Computed values

Crystal; Symmetry; System; Functional; ¹⁷O Fermi contact term [MHz]; Anisotropic ¹⁷O hyperfine coupling constant b (A∥ = a + 2b) [MHz]; ¹⁷O C_Q [MHz]; Site spin magnetisation (Voronoi-cell integration) [electrons]
alpha-Al2O3; R-3c; C-on-Al substitution next to a Zn-on-Al substitution, charge +2, spin 1, about C1 symmetry, nucleus: O with 3 Al at 1.86 to 2.06 Å, 2.73 Å from the atom with the most spin; PBEsol on HSE06 geometries; -11.7; -42.6; -7.83; 0.556